Task: estimate the r²SCAN+rVV10 result for IrCaLi2Cl8 (P-1).
Answer: energy offset ΔE to the next same-spin valence band 0.03 eV